First-principles data

1. HoPd2Si2 in I4/mmm: r2SCAN meta-GGA mean Bader effective charge Q$_B$ of Ho 1.70 e, mean Bader effective charge Q$_B$ of Pd -0.84 e, mean Bader effective charge Q$_B$ of Si -0.01 e
2. Mg$_2$Pd$_9$Sn in #107: r2SCAN meta-GGA N(E$_F$) with SOC 0.76 per eV per atom
3. Na2Ba2SrAl4F20 in P21/c: r2SCAN meta-GGA non-SOC r2SCAN band gap 8.29 eV
4. Bi2In4S9 in P21/m: r2SCAN+rVV10 m$_h$* along a 1.1 m₀, hole eff. mass (b direction) 1.8 m₀, out-of-plane hole effective mass (⊥ ab) 5.7 m₀
5. GaAl$_2$N$_3$ in #9: r2SCAN meta-GGA valence-band separation E$_{v1}$ − E$_{v2}$ 0.00 eV
6. GdRuO4 in P-1: r2SCAN meta-GGA m$_e$* 1.10 m₀
7. RbFeCr$_2$O$_8$ in #62: r2SCAN+U shifted to the HSE06 gap long-wavelength index of refraction 2.13, ε$_∞$ 4.56, refractive index at 589 nm 2.26, optical birefringence (λ → ∞) 0.016, birefringence value (Δn) at λ = 589 nm 0.035, Abbe number V$_d$ 11
8. LiAgHgCl$_4$ in #74: r2SCAN meta-GGA a-axis electron effective mass 0.38 m₀, m$_e$* along c 0.40 m₀, electron mass parallel to the b-axis 0.42 m₀